Simulation summary

Crystal & Space group & Functional & Result & experiment \\
\hline
SrTiO3 & P4mm, tetragonal & WC & theoretical smallest direct gap 2.265 eV & SrTiO3 (cubic perovskite, Pm-3m): smallest direct gap 3.75 eV (Γ-Γ) \\
Sr3FeTa2O9 & C2, monoclinic & PBE+U & largest spin moment on one atom 3.740 μB & - \\